DFT results

Compound, Symmetry, Case, Method, Remark, Result
rutile GeO2, P42/mnm, "Fe on Ge's site, net spin 2 μB at charge 0 and 3 μB at charge -1, in a metastable form at charge -1", DD-r2SCAN + one-dimensional multiphonon theory with HSE06 coupling, "a lower electronic state was found; depends on where the coupling is taken; such values missed their lab check badly, and real capture can be far faster", "direct multiphonon-emission cross section for conduction-band electron capture at room temperature, q = 0 2.5e-22 cm²"
TiN, Fm-3m, "cleavage through a sheet of W on Ti sites in the (100) plane, 2.79 W per nm² or 1 per 4 primitive cells of the plane, neutral cell, cut between atomic planes 2.12 Å apart, with Ti and N outermost on both sides, with W on the relaxed surface after cleaving", r²SCAN, -, Bader charge on W 1.71 e; minimum W-N distance 1.985 Å; vertical position of W with respect to the outermost host atom (positive outward) -0.29 Å
adsorbed O₃ → adsorbed O₂ + adsorbed O on Ru(101̄5) bearing 2.4 Me-amd ligands per nm², -, "1.69 nm² cell, Me-amd: N,N'-dimethylacetamidinate", optB88-vdW//rev-vdW-DF2, "the same calculation in rev-vdW-DF2 missed its lab check on clean surfaces' barriers; no saddle, as the path falls straight to the products; a reactant or product has no intact minimum", "apparent barrier along the proposed path, referenced to the gas-phase reactant -3.81 eV"
amorphous oxide of Ga and Zn in the atomic ratio 2:1, -, "O atom (bonded to 3 Ga; to 4 Ga without the defect; 2.69 Å from the defect) at interstitial H (charge +1; as a hydroxyl; nearest metals Ga at 2.4 Å, Ga at 2.6 Å, Zn at 2.6 Å, Ga at 2.6 Å and Zn at 3.2 Å)", LAK on r2SCAN geometries, such values missed their lab check; a learned potential made the glass, ¹⁷O quadrupolar coupling constant C_Q 3.85 MHz